When diffusion of the Si self-interstitial along the (111) twin boundary in MnP-type NiSi is calculated with PBEsol (remark: not checked against measurements; the defect's lowest form includes an antisite, and might come apart), the segregation energy from the same defect in bulk NiSi (negative if bound) is -2.04 eV.